| compound | space group | system | theory | result |
|---|---|---|---|---|
| L10 PtV | - | +1% strain applied along the [001] axis | optB88-vdW | lowest optical phonon at the zone centre (negative if imaginary) 157.6 cm⁻¹ |
| Hf<sub>2</sub>CP | P6<sub>3</sub>/mmc | - | DFT-PBEsol | lowest optical phonon at the zone centre (negative if imaginary) 85.98 cm⁻¹; resistivity from phonons at 300 K (in the basal plane) 20.27 μΩ cm; resistivity from phonons at 300 K (along c) 65.14 μΩ cm; electron-phonon coupling constant λ 0.472; electrons' mean free path at 300 K 5.220 nm |
| L12 TaRh3 | Pm-3m | - | DFT-PBEsol | lowest optical phonon at the zone centre (negative if imaginary) 131.0 cm⁻¹ |
| CuLu<sub>2</sub>La | P4mm | - | DFT (LDA) | lowest optical phonon at the zone centre (negative if imaginary) 65.39 cm⁻¹ |
| Zn<sub>2</sub>Cd<sub>3</sub>STe<sub>4</sub> | Imm2 | - | DFT-r2SCAN | lowest optical phonon at the zone centre (negative if imaginary) 30.08 cm⁻¹; mean lattice thermal conductivity at 300 K 4.725 W/(m K); mean lattice thermal conductivity at 300 K with a single isotope of each element 4.818 W/(m K) |
| Na<sub>3</sub>Rb<sub>2</sub>CsSb<sub>2</sub> | R-3m | - | DFT-PBEsol | lowest optical phonon at the zone centre (negative if imaginary) -29.62 cm⁻¹ |
| Ni<sub>2</sub>CaP<sub>4</sub> | I4/mmm | - | SevenNet-0 (machine-learned potential) | lowest optical phonon at the zone centre (negative if imaginary) 57.35 cm⁻¹ |
| Be<sub>2</sub>Li<sub>3</sub>NaS<sub>4</sub> | Cm | at 2 gigapascals | DFT-PBEsol | lowest optical phonon at the zone centre (negative if imaginary) 129.9 cm⁻¹ |
| Heusler Co<sub>2</sub>MnSi | Fm-3m | -0.5% isotropic strain within the (001) plane | DFT-HSE06 | lowest optical phonon at the zone centre (negative if imaginary) 276.2 cm⁻¹ |
| PbTiSr<sub>2</sub>O<sub>6</sub> | C2/m | - | HISS | lowest optical phonon at the zone centre (negative if imaginary) 74.33 cm⁻¹ |
| SnNa<sub>2</sub>K<sub>2</sub>O<sub>4</sub> | C2/m | keeping the K<sub>2</sub>Na<sub>2</sub>PbO<sub>4</sub> lattice | SevenNet-l3i5+D3(BJ) (machine-learned potential) | lowest optical phonon at the zone centre (negative if imaginary) 101.4 cm⁻¹ |
| BiLiNa<sub>3</sub>Cs<sub>2</sub>As | Pm | - | DFT-r2SCAN | lowest optical phonon at the zone centre (negative if imaginary) 26.55 cm⁻¹ |